Simulation summary

Q: What does r²SCAN shifted to the HSE06 gap give for orthorhombic NaBa3Sm3Si6O20 (Ama2) (remark: 4f levels left out)?
A: The direct optical absorption onset E_onset at 1 μm⁻¹ is 6.86 eV, the calculated absorption onset relative to the band gap is 0.50 eV, the direct optical absorption onset E_onset at 10 μm⁻¹ is 7.61 eV, the direct-transition absorption coefficient α(589 nm) is 0.00 per μm and the ideal PCE at 0.5 μm absorber thickness (direct transitions only) is 0.0 %.

Q: What does r²SCAN shifted to the HSE06 gap give for monoclinic RbNb(AsO4)2 (C2/m)?
A: The direct optical absorption onset E_onset at 1 μm⁻¹ is 4.34 eV, the calculated absorption onset relative to the band gap is 0.21 eV, the direct optical absorption onset E_onset at 10 μm⁻¹ is 4.96 eV, the direct-transition absorption coefficient α(589 nm) is 0.00 per μm and the ideal PCE at 0.5 μm absorber thickness (direct transitions only) is 0.0 %.

Task: estimate the r²SCAN+rVV10 shifted to the HSE06 gap result for orthorhombic K2MgTe2 (Ibam).
Answer: direct optical absorption onset E_onset at 1 μm⁻¹ 3.44 eV, calculated absorption onset relative to the band gap 0.18 eV, direct optical absorption onset E_onset at 10 μm⁻¹ 4.09 eV, direct-transition absorption coefficient α(589 nm) 0.00 per μm and ideal PCE at 0.5 μm absorber thickness (direct transitions only) 1.4 %

Task: estimate the r²SCAN shifted to the HSE06 gap result for CuMgPdF6 (P42nm).
Answer: direct optical absorption onset E_onset at 1 μm⁻¹ 3.59 eV, calculated absorption onset relative to the band gap 0.17 eV, direct optical absorption onset E_onset at 10 μm⁻¹ 4.19 eV, direct-transition absorption coefficient α(589 nm) 0.00 per μm and ideal PCE at 0.5 μm absorber thickness (direct transitions only) 0.7 %

Q: What does r²SCAN+rVV10 shifted to the HSE06 gap give for triclinic C9H7BrO2 (P1)?
A: The direct optical absorption onset E_onset at 1 μm⁻¹ is 3.75 eV, the calculated absorption onset relative to the band gap is 0.13 eV, the direct optical absorption onset E_onset at 10 μm⁻¹ is 3.89 eV, the direct-transition absorption coefficient α(589 nm) is 0.00 per μm and the ideal PCE at 0.5 μm absorber thickness (direct transitions only) is 0.4 %.

Task: estimate the r²SCAN shifted to the HSE06 gap result for monoclinic NaHSO4 (P21/c).
Answer: direct optical absorption onset E_onset at 1 μm⁻¹ 8.78 eV, calculated absorption onset relative to the band gap 1.13 eV, direct optical absorption onset E_onset at 10 μm⁻¹ 9.68 eV, direct-transition absorption coefficient α(589 nm) 0.00 per μm and ideal PCE at 0.5 μm absorber thickness (direct transitions only) 0.0 %

Q: What does r²SCAN+rVV10 shifted to the HSE06 gap give for NaHgAuS2 (Pccm)?
A: The direct optical absorption onset E_onset at 1 μm⁻¹ is 2.84 eV, the calculated absorption onset relative to the band gap is 0.25 eV, the direct optical absorption onset E_onset at 10 μm⁻¹ is 3.24 eV, the direct-transition absorption coefficient α(589 nm) is 0.00 per μm and the ideal PCE at 0.5 μm absorber thickness (direct transitions only) is 5.9 %.

Q: What does r²SCAN shifted to the HSE06 gap give for tetragonal CaMgHgF6 (P42nm)?
A: The direct optical absorption onset E_onset at 1 μm⁻¹ is 5.55 eV, the calculated absorption onset relative to the band gap is 0.55 eV, the direct optical absorption onset E_onset at 10 μm⁻¹ is 6.53 eV, the direct-transition absorption coefficient α(589 nm) is 0.00 per μm and the ideal PCE at 0.5 μm absorber thickness (direct transitions only) is 0.0 %.

Task: estimate the r²SCAN shifted to the HSE06 gap result for monoclinic Bi2SnF8 (C2/m).
Answer: direct optical absorption onset E_onset at 1 μm⁻¹ 5.67 eV, calculated absorption onset relative to the band gap 0.37 eV, direct optical absorption onset E_onset at 10 μm⁻¹ 5.86 eV, direct-transition absorption coefficient α(589 nm) 0.00 per μm and ideal PCE at 0.5 μm absorber thickness (direct transitions only) 0.0 %

Q: What does r²SCAN+U shifted to the HSE06 gap give for orthorhombic CsZnMoF6 (Imma)?
A: The direct optical absorption onset E_onset at 1 μm⁻¹ is 4.96 eV, the calculated absorption onset relative to the band gap is 1.03 eV, the direct optical absorption onset E_onset at 10 μm⁻¹ is 7.38 eV, the direct-transition absorption coefficient α(589 nm) is 0.00 per μm and the ideal PCE at 0.5 μm absorber thickness (direct transitions only) is 0.0 %.

Task: estimate the r²SCAN+U shifted to the HSE06 gap result for Sr2CoGe2O7 (P-421m).
Answer: direct optical absorption onset E_onset at 1 μm⁻¹ 4.46 eV, calculated absorption onset relative to the band gap 1.00 eV, direct optical absorption onset E_onset at 10 μm⁻¹ 5.44 eV, direct-transition absorption coefficient α(589 nm) 0.00 per μm and ideal PCE at 0.5 μm absorber thickness (direct transitions only) 0.0 %

Q: What does r²SCAN+rVV10 shifted to the HSE06 gap give for TlPrIn2I6 (R3) (remark: 4f levels left out)?
A: The direct optical absorption onset E_onset at 1 μm⁻¹ is 3.04 eV, the calculated absorption onset relative to the band gap is 0.16 eV, the direct optical absorption onset E_onset at 10 μm⁻¹ is 3.14 eV, the direct-transition absorption coefficient α(589 nm) is 0.00 per μm and the ideal PCE at 0.5 μm absorber thickness (direct transitions only) is 3.8 %.

Task: estimate the r²SCAN+rVV10 shifted to the HSE06 gap result for monoclinic CdCN3H6I3 (Cc).
Answer: direct optical absorption onset E_onset at 1 μm⁻¹ 3.91 eV, calculated absorption onset relative to the band gap 0.10 eV, direct optical absorption onset E_onset at 10 μm⁻¹ 4.39 eV, direct-transition absorption coefficient α(589 nm) 0.00 per μm and ideal PCE at 0.5 μm absorber thickness (direct transitions only) 0.1 %

Task: estimate the r²SCAN+rVV10 shifted to the HSE06 gap result for CsCd2ScBr8 (C2/m).
Answer: direct optical absorption onset E_onset at 1 μm⁻¹ 3.90 eV, calculated absorption onset relative to the band gap 0.42 eV, direct optical absorption onset E_onset at 10 μm⁻¹ 4.42 eV, direct-transition absorption coefficient α(589 nm) 0.00 per μm and ideal PCE at 0.5 μm absorber thickness (direct transitions only) 0.1 %

Task: estimate the r²SCAN shifted to the HSE06 gap result for hexagonal Pb3Cd3(BO3)4 (P63/m).
Answer: direct optical absorption onset E_onset at 1 μm⁻¹ 4.51 eV, calculated absorption onset relative to the band gap 0.68 eV, direct optical absorption onset E_onset at 10 μm⁻¹ 4.71 eV, direct-transition absorption coefficient α(589 nm) 0.00 per μm and ideal PCE at 0.5 μm absorber thickness (direct transitions only) 0.0 %

Task: estimate the r²SCAN+rVV10 shifted to the HSE06 gap result for triclinic Li2SeO3 (P-1).
Answer: direct optical absorption onset E_onset at 1 μm⁻¹ 6.02 eV, calculated absorption onset relative to the band gap 0.38 eV, direct optical absorption onset E_onset at 10 μm⁻¹ 6.09 eV, direct-transition absorption coefficient α(589 nm) 0.00 per μm and ideal PCE at 0.5 μm absorber thickness (direct transitions only) 0.0 %

Task: estimate the r²SCAN+rVV10 shifted to the HSE06 gap result for triclinic C17H10ClF4N3 (P-1).
Answer: direct optical absorption onset E_onset at 1 μm⁻¹ 3.88 eV, calculated absorption onset relative to the band gap 0.02 eV, direct optical absorption onset E_onset at 10 μm⁻¹ 3.88 eV, direct-transition absorption coefficient α(589 nm) 0.00 per μm and ideal PCE at 0.5 μm absorber thickness (direct transitions only) 0.1 %

Q: What does r²SCAN shifted to the HSE06 gap give for MgAl6O10 (Cm)?
A: The direct optical absorption onset E_onset at 1 μm⁻¹ is 6.40 eV, the calculated absorption onset relative to the band gap is 1.60 eV, the direct optical absorption onset E_onset at 10 μm⁻¹ is 8.06 eV, the direct-transition absorption coefficient α(589 nm) is 0.00 per μm and the ideal PCE at 0.5 μm absorber thickness (direct transitions only) is 0.0 %.

Q: What does r²SCAN+rVV10 shifted to the HSE06 gap give for triclinic C16H20FeN14S2 (P-1)?
A: The direct optical absorption onset E_onset at 1 μm⁻¹ is 4.11 eV, the calculated absorption onset relative to the band gap is 0.02 eV, the direct optical absorption onset E_onset at 10 μm⁻¹ is 4.31 eV, the direct-transition absorption coefficient α(589 nm) is 0.00 per μm and the ideal PCE at 0.5 μm absorber thickness (direct transitions only) is 0.0 %.

Task: estimate the r²SCAN+rVV10 shifted to the HSE06 gap result for monoclinic CsNI (C2/m).
Answer: direct optical absorption onset E_onset at 1 μm⁻¹ 4.60 eV, calculated absorption onset relative to the band gap 0.16 eV, direct optical absorption onset E_onset at 10 μm⁻¹ 6.04 eV, direct-transition absorption coefficient α(589 nm) 0.00 per μm and ideal PCE at 0.5 μm absorber thickness (direct transitions only) 0.0 %

Task: estimate the r²SCAN+rVV10 shifted to the HSE06 gap result for trigonal KNaPaBr6 (P-31c).
Answer: direct optical absorption onset E_onset at 1 μm⁻¹ 4.75 eV, calculated absorption onset relative to the band gap 1.34 eV, direct optical absorption onset E_onset at 10 μm⁻¹ 5.86 eV, direct-transition absorption coefficient α(589 nm) 0.00 per μm and ideal PCE at 0.5 μm absorber thickness (direct transitions only) 0.1 %

Task: estimate the r²SCAN shifted to the HSE06 gap result for NZP-type NaZr2(AsO4)3.
Answer: direct optical absorption onset E_onset at 1 μm⁻¹ 6.45 eV, calculated absorption onset relative to the band gap 0.48 eV, direct optical absorption onset E_onset at 10 μm⁻¹ 6.85 eV, direct-transition absorption coefficient α(589 nm) 0.00 per μm and ideal PCE at 0.5 μm absorber thickness (direct transitions only) 0.0 %

Q: What does r²SCAN+U shifted to the HSE06 gap give for trigonal Rb3Zn2CoF9 (P-3m1)?
A: The direct optical absorption onset E_onset at 1 μm⁻¹ is 6.74 eV, the calculated absorption onset relative to the band gap is 1.58 eV, the direct optical absorption onset E_onset at 10 μm⁻¹ is 7.65 eV, the direct-transition absorption coefficient α(589 nm) is 0.00 per μm and the ideal PCE at 0.5 μm absorber thickness (direct transitions only) is 0.0 %.

Q: What does r²SCAN shifted to the HSE06 gap give for rhombohedral RbBa3BiO6 (R-3c)?
A: The direct optical absorption onset E_onset at 1 μm⁻¹ is 3.32 eV, the calculated absorption onset relative to the band gap is 0.20 eV, the direct optical absorption onset E_onset at 10 μm⁻¹ is 3.83 eV, the direct-transition absorption coefficient α(589 nm) is 0.00 per μm and the ideal PCE at 0.5 μm absorber thickness (direct transitions only) is 2.3 %.

Task: estimate the r²SCAN+rVV10 shifted to the HSE06 gap result for K3Mg2SnCl9 (P-3m1).
Answer: direct optical absorption onset E_onset at 1 μm⁻¹ 4.51 eV, calculated absorption onset relative to the band gap 0.32 eV, direct optical absorption onset E_onset at 10 μm⁻¹ 4.52 eV, direct-transition absorption coefficient α(589 nm) 0.00 per μm and ideal PCE at 0.5 μm absorber thickness (direct transitions only) 0.0 %

Task: estimate the r²SCAN shifted to the HSE06 gap result for rhombohedral BaPt(BO3)2 (R-3).
Answer: direct optical absorption onset E_onset at 1 μm⁻¹ 4.14 eV, calculated absorption onset relative to the band gap 0.21 eV, direct optical absorption onset E_onset at 10 μm⁻¹ 4.31 eV, direct-transition absorption coefficient α(589 nm) 0.00 per μm and ideal PCE at 0.5 μm absorber thickness (direct transitions only) 0.0 %

Q: What does r²SCAN shifted to the HSE06 gap give for monoclinic KF2 (C2)?
A: The direct optical absorption onset E_onset at 1 μm⁻¹ is 4.43 eV, the calculated absorption onset relative to the band gap is 0.08 eV, the direct optical absorption onset E_onset at 10 μm⁻¹ is 4.76 eV, the direct-transition absorption coefficient α(589 nm) is 0.00 per μm and the ideal PCE at 0.5 μm absorber thickness (direct transitions only) is 0.0 %.

Task: estimate the r²SCAN+U+rVV10 shifted to the HSE06 gap result for triclinic NaTl2TiCl6 (P-1).
Answer: direct optical absorption onset E_onset at 1 μm⁻¹ 4.24 eV, calculated absorption onset relative to the band gap 1.61 eV, direct optical absorption onset E_onset at 10 μm⁻¹ 4.77 eV, direct-transition absorption coefficient α(589 nm) 0.00 per μm and ideal PCE at 0.5 μm absorber thickness (direct transitions only) 0.8 %

Task: estimate the r²SCAN shifted to the HSE06 gap result for LaNb3O9 (C2).
Answer: direct optical absorption onset E_onset at 1 μm⁻¹ 4.04 eV, calculated absorption onset relative to the band gap 0.50 eV, direct optical absorption onset E_onset at 10 μm⁻¹ 4.58 eV, direct-transition absorption coefficient α(589 nm) 0.00 per μm and ideal PCE at 0.5 μm absorber thickness (direct transitions only) 0.2 %

Task: estimate the r²SCAN+rVV10 shifted to the HSE06 gap result for triclinic C15H13FN2S (P-1).
Answer: direct optical absorption onset E_onset at 1 μm⁻¹ 3.64 eV, calculated absorption onset relative to the band gap 0.04 eV, direct optical absorption onset E_onset at 10 μm⁻¹ 3.77 eV, direct-transition absorption coefficient α(589 nm) 0.00 per μm and ideal PCE at 0.5 μm absorber thickness (direct transitions only) 0.8 %

Task: estimate the r²SCAN+U+rVV10 shifted to the HSE06 gap result for Cr2MoO8 (Cm).
Answer: direct optical absorption onset E_onset at 1 μm⁻¹ 2.76 eV, calculated absorption onset relative to the band gap 0.05 eV, direct optical absorption onset E_onset at 10 μm⁻¹ 2.86 eV, direct-transition absorption coefficient α(589 nm) 0.00 per μm and ideal PCE at 0.5 μm absorber thickness (direct transitions only) 7.6 %

Task: estimate the r²SCAN shifted to the HSE06 gap result for monoclinic Sr2BiSbO6 (P21/c).
Answer: direct optical absorption onset E_onset at 1 μm⁻¹ 3.98 eV, calculated absorption onset relative to the band gap 0.79 eV, direct optical absorption onset E_onset at 10 μm⁻¹ 4.06 eV, direct-transition absorption coefficient α(589 nm) 0.00 per μm and ideal PCE at 0.5 μm absorber thickness (direct transitions only) 0.0 %